DFT results

## C6H4BrNO (space group P2_1/c), under 2 GPa pressure
HSE06+D3 results
calculated band gap: 4.03 eV

## Ba2PtNiSe6 (space group Fm-3m)
HSE06 results
calculated band gap: 0.00 eV

## Ca2AlNbO6 (space group Fm-3m)
r2SCAN results
calculated band gap: 3.47 eV

## InSc3N4 (space group R3m), +1.2% isotropic strain within the (0001) plane
HSE06 results
calculated band gap: 2.78 eV

## Al6NP4As (space group P3m1)
HSE06 results
calculated band gap: 0.98 eV

## Sr2Cu2Al (space group R-3m)
HSEsol results
calculated band gap: 0.00 eV

## ZnHg3Se2Te2 (space group Cmm2)
r2SCAN results
calculated band gap: 0.00 eV

## EuMgAl3 (space group I-4m2)
HSE06 results
calculated band gap: 0.00 eV

## TiTaRu2Ga4 (space group P4mm)
HSE06 results
calculated band gap: 0.00 eV

## Bi2WO6 (bismuth tungstate) (space group C2/m), uniaxial strain ε = -4.5% along [010]
PBEsol results
calculated band gap: 2.02 eV

## Ti2InN (space group P6_3/mmc), uniaxial strain ε = -0.8% along [1-100]
v2-sregTM results
calculated band gap: 0.00 eV
observed: unstrained Ti2InN (Cr2AlC type, P63/mmc): band gap 0 eV (a metal, no gap)

## Sn5CdTe6 (space group C2/m), +3% uniaxial strain along [010]
WC results
calculated band gap: 0.00 eV